DFT results

Formula, Symmetry, Method, Volume per atom [Å³/atom]
NbWMoSi6, "Fmm2, orthorhombic", PBE, 14.0